Computed values

La3GaO6 in Cmc21 was studied in HSE06, where its computed minimum direct energy gap equals 5.62 eV.
Pb3SbF9 in P4/nmm, No. 129 was studied in HSE06, where its computed minimum direct energy gap equals 5.58 eV and its computed band-gap energy (incl. SOC) equals 5.08 eV.
CeBiNSe2 in P4/nmm was studied in HSE06, where its computed minimum direct energy gap equals 1.05 eV.
SnAl2HgP4 in I-4, No. 82 was studied in HSE06, where its computed minimum direct energy gap equals 1.88 eV, its computed band-gap energy (incl. SOC) equals 1.84 eV, its density ρ equals 4.56 g/cm³ and its energy relative to the most stable decomposition products equals 12 meV per atom.
BeAcLaS4 in Imma, No. 74 was studied in r2SCAN, where its computed minimum direct energy gap equals 0.79 eV.
Within HSE06, Tl2In2(PO4)2(SO4) in P212121 is found to have a computed minimum direct energy gap of 5.75 eV, a density ρ of 5.63 g/cm³ and an energy relative to the most stable decomposition products of -2 meV per atom.
copper titanate (CuTiO3) in P1, No. 1 was studied in r2SCAN+U, where its computed minimum direct energy gap equals 1.28 eV.
Within HSE06, PbYBiZrO6 in R3 is found to have a computed minimum direct energy gap of 4.16 eV.